| crystal | space group | theory | result |
|---|---|---|---|
| ZrNa₂Br₆ | Fm3̄m | r2SCAN meta-GGA | density 3.517 g/cm³; mean distance to the nearest neighbour 2.866 Å; lattice constant a 10.52 Å; mean distance from the Na site to its 12 nearest neighbours 3.720 Å |
| CaYAgSSe2 | Cmcm | r2SCAN meta-GGA | density 5.040 g/cm³; mean distance to the nearest neighbour 2.668 Å; lattice constant a 4.064 Å; lattice constant b 13.31 Å; lattice constant c 10.40 Å; mean distance from the Ca site to its 11 nearest neighbours 3.309 Å |